Calculated properties

Crystal & Case & Theory & Minimum Cu–Cu bond length [angstrom] & Maximum Cu–Cu bond length [angstrom] & Cu(surface)-O(adsorbate) bond distance [angstrom] \\
\hline
bare Cu(111) & surface Cu atom (bonded to 9 Cu, and to O of the adsorbate; 0.2 Å above the adsorbate-free surface's top heavy atom; one of 2 alike) beside intact adsorbed Hf(OtBu)4, coverage 0.67 per nm² & r2SCAN+rVV10 & 2.52 & 2.68 & 2.05 \\